Calculated properties

Within HSEsol, ditellurium chloride (Te$_2$Cl) (No. 12) is found to have a calculated band gap E$_g$ of 0.8 eV. Within DFT (r2SCAN), Na$_2$GeRuO$_6$ (No. 15) is found to have a magnetic moment of 0.0 μ_B/atom. IrSiTe3 (R-3) was studied in vdW-DF3-opt2, where its formation enthalpy equals -0.2 eV/atom. CaFePH (No. 129) was studied in DFT (r2SCAN), where its maximum local magnetic moment equals 2.46 Bohr magnetons, its magnetization equals 0.00 T, its spin polarization ratio at the Fermi energy (absolute value) equals 0.0 % and its energy of the lowest non-ferromagnetic order relative to the ferromagnetic state equals -213 meV per magnetic atom. Within DFT (r2SCAN), strontium magnesium nitride (Sr$_2$MgN$_2$) (No. 139) is found to have an average volume per atom of 20 Å^3/atom. barium lanthanum nickel oxide (BaLa$_2$NiO$_5$) (No. 71) was studied in r2SCAN+U, where its calculated band gap E$_g$ equals 2.6 eV. Within DFT (r2SCAN), the La-Pd-Bi compound La$_6$Pd$_7$Bi$_6$ (No. 8) is found to have a magnetic moment of 0.0 μ_B/atom. Within DFT (r2SCAN), the Ti-V-Zn-Ga compound TiVZnGa (No. 216) is found to have a volumetric mass density of 6.54 g/cm^3, an energy relative to the most stable decomposition products of 144 meV/atom, a cohesive energy of 3.62 eV/atom and a DOS at the Fermi level of 0.73 per eV per atom. Cs2PdI2Cl4 (I4/mmm) was studied in DD-r2SCANH with spin-orbit coupling, where its DD-r2SCANH minimum direct gap minus fundamental gap equals 0.30 eV. chromium antimonate (CrSbO$_4$) (No. 65) was studied in DFT (r2SCAN), where its average volume per atom equals 11 Å^3/atom. Within DFT (r2SCAN), SrMgCoIn4 (P4/mmm) is found to have a formation enthalpy of -0.2 eV/atom. Within DFT-PBEsol, the Mo-Cr-Mn compound Mo$_2$Cr$_4$Mn$_5$ (No. 166) is found to have an average volume per atom of 12 Å^3/atom. GeSi$_3$O$_8$ (No. 81) was studied in DFT-PBE, where its formation enthalpy equals -2.5 eV/atom. Within DFT-PBEsol, YbNi2 (Fd-3m) is found to have a f-electron excitation energy to the unoccupied bands in the Hubbard-I approximation of 5.3 eV. Within r2SCAN+rVV10, KMo$_2$AsTe (No. 187) is found to have a magnetic moment of 0.0 μ_B/atom. Within hybrid DFT (HSE06), calcium copper nitride (CaCuN) (No. 131) is found to have a calculated band gap E$_g$ of 1.4 eV.